## monoclinic hafnium dioxide, nearest-neighbor Sc_Hf–N_O pair, charge +1, spin 1/2, on the O site with 3 Hf at a mean 2.08 Å, about C1 symmetry, nucleus: O with 1 N at 1.39 Å, 2 Hf at 2.25 to 2.26 Å and 1 Sc at 2.26 Å, 1.39 Å from the atom with the most spin
DD-PBE0 on HSE06 geometries results
isotropic ¹⁷O hyperfine coupling a: -11.3 MHz
axial ¹⁷O hyperfine coupling b (A∥ = a + 2b): -21.0 MHz
quadrupole coupling eQVzz/h of ¹⁷O: -11.7 MHz
net spin on the atom (in its Voronoi cell): 0.113 electrons